Calculated properties

Task: estimate the MS2 result for a neutral Ge vacancy (next to 2 Ge and 6 Pt) in Pt8Ge3Si5 (Pm) (32-atom cell).
Answer: density of states within about 0.4 eV of the Fermi energy 0.249 states/eV per atom

Task: estimate the DFT (PBE) result for the (100) surface of β-AgMgSb (P4/nmm) (11.1 Å film).
Answer: WF 4.01 eV

Q: What does DFT (PBE) give for a neutral Ti vacancy (next to 6 N) in Ti2HfCN2 (P3m1) (under +2.4% of biaxial strain in the (0001) plane, 24-atom cell, from the pure elements) (remark: doubtful: it includes the strain energy of another functional's geometry)?
A: The E_f is 3.86 eV.

Task: estimate the WC result for calcium incorporated on the iron sublattice in FePb2TaO6 (No. 225) (1/4 substitution) (remark: doubtful: it includes the strain energy of another functional's geometry).
Answer: substitution energy E_sub -1.74 eV

Task: estimate the SCAN result for a slab model of the (0001) surface of thallium (around 14 angstroms thick, outermost thallium swapped out for indium).
Answer: density of states within about 0.2 eV of the Fermi energy 0.519 states/eV per atom

Q: What does DFT (PBEsol) give for CaLi2(100) surface (No. 139) (t_film = 9.5 Å)?
A: The density of states within about 0.2 eV of the Fermi energy is 0.828 states/eV per atom.

Task: estimate the r2SCAN meta-GGA result for a freestanding sheet of hafnium trisulfide (No. 11) (number of layers: 2).
Answer: VBM depth below vacuum 6.19 eV

Task: estimate the DFT (PBE) result for a neutral vacant oxygen site (site 3 of 8) in Hf2TiGeO8 (No. 8) (36-atom supercell).
Answer: mean radial displacement of the defect's first coordination shell (positive outward) 0.070 Å and largest host-atom relaxation distance 2.272 Å

Q: What does DFT-LDA give for a neutral vacant bismuth site in SnBiSbTe4 (No. 160) (28-site supercell, all Δμ = 0 relative to the elemental phases)?
A: The E_f is 1.62 eV.

Task: estimate the PBE+D3(BJ) result for arsenic incorporated on the selenium sublattice (site 3 of 6) in Pt4SSe6Te (No. 156) (1/24 substitution).
Answer: lattice parameter along the a axis 3.787 Å, unit-cell parameter c 19.23 Å, average distance from the dopant site to its 3 nearest neighbors 2.522 Å and relative change in volume per atom -0.218 %

Task: estimate the PBEsol+D3(BJ) result for a sheet of LiNH2O3 (P21/c) (1 layer).
Answer: computed smallest valence-to-conduction band gap at the same k-point 2.554 eV

Task: estimate the r2SCAN meta-GGA result for MgCdF4 (No. 123) (remark: doubtful: it includes the strain energy of another functional's geometry).
Answer: energy of mixing ΔE_mix (reference states: CdF2 and MgF2, both in space group Fm-3m) 32.60 meV per atom